Simulation summary

crystal  space group  theory  largest single-site spin moment (m_max) [μB]
MgFeCo₃O₈  R3̄m  HSE06 hybrid DFT  3.909